Calculated properties

Formula, Space group, Functional, Bulk resistivity at room temperature [μΩ·cm]
tetragonal HoIn5Rh, P4/mmm, r²SCAN, 14.0
CrB-type AlHf, Cmcm, r²SCAN, 25.0